Within GGA-PBEsol, a neutral Ga vacancy in wurtzite GaN (space group P63mc) (36-atom cell) (remark: doubtful) is found to have a total spin moment per cell of 2.988 μB. Within PBE+D3(BJ), Te incorporated on the Br sublattice (Te_Br) in CdI2-type MgBr2 (under -0.5% of biaxial strain in the (0001) plane, 1 in 18) is found to have a total spin moment per cell of 0.998 μB and a largest on-site spin moment of 0.381 μB. Within GGA-PBEsol, the (11-20) face of rhombohedral In4AlP3As2 (space group No. 160) (4.2 Å film) is found to have an average nearest-neighbour interatomic distance of 2.458 angstrom, a film thickness t from the outermost nuclear positions of 2.873 angstrom and a shortest interatomic distance d_min of 2.298 angstrom. The (100) face of orthorhombic TaWGe4 (space group No. 65) (7.1 Å film) was studied in WC, where its D(E) averaged from about 0.2 eV below to about 0.2 eV above EF equals 0.737 states/eV per atom. A 2D form of orthorhombic HfZr2TiS8 (space group No. 38) (1 layer) was studied in LDA, where its theoretical lowest direct bandgap equals 1.022 eV. Within r²SCAN, the (010) face of monoclinic IrPd2NiGe2 (space group No. 11) (7.5 Å film) is found to have a surface energy of 1.63 J/m². A 2D form of 1T-HfS2 (space group No. 164) (4 layers) was studied in GGA-PBE, where its electron affinity χ equals 5.32 eV. Within GGA-PBE, Cd incorporated on the Zn sublattice (Cd_Zn) (site 3 of 6) in monoclinic ZnS (space group No. 8) (1 in 18) is found to have a theoretical largest spacing between adjacent energy levels near the Fermi level of 1.928 eV and a theoretical occupied-unoccupied gap of 1.928 eV. Measurements on undoped ZnS (zincblende, F-43m) find a band gap of 3.68 eV (300 K). Within GFN1-xTB (tight binding), a sheet of TiS2 is found to have a D(E) averaged from about 0.4 eV below to about 0.4 eV above EF of 0.557 states/eV per atom. Within GGA-PBEsol, the (110) face of cristobalite-like GeSe2 (space group No. 122) (12.2 Å film) is found to have an electron affinity χ of 4.65 eV. The (11-20) face of rhombohedral AuSbTe2 (space group No. 160) (8.3 Å film) was studied in GGA-PBE, where its D(E) averaged from about 0.2 eV below to about 0.2 eV above EF equals 0.581 states/eV per atom. The (11-20) face of rhombohedral Hg4ZnS5 (space group No. 160) (8.3 Å film) was studied in GGA-PBE, where its VBM depth below vacuum equals 5.73 eV. Within GGA-PBE, rhombohedral Sc2CSe (space group No. 160) is found to have a mean atomic volume of 21.3 Å³/atom. I substituting for Te in Te2Se (space group P1) (1 in 18) was studied in GGA-PBEsol, where its theoretical occupied-unoccupied gap equals 0.000 eV. The (10-10) face of wurtzite MgTe (12.0 Å film) was studied in r2SCAN+D3(BJ), where its electron affinity χ equals 3.10 eV. Hf2SSeTe2 (space group P3m1) was studied in rev-vdW-DF2, where its D(E) averaged from about 0.4 eV below to about 0.4 eV above EF equals 0.199 states/eV per atom.